DFT results

With r2SCAN, we obtain for Y2Cr4Ga3C3 (C2/c) (remark: metallic, and in good metals electrons carry most of the heat) a bulk/shear modulus ratio of 1.32, a longitudinal sound velocity v_L of 6.31 km/s, a v_t of 3.87 km/s, a mean sound velocity v_m of 4.27 km/s, a Debye temperature (Θ_D) of 533 K and a minimum lattice contribution to the thermal conductivity of 1.4 W/(m·K).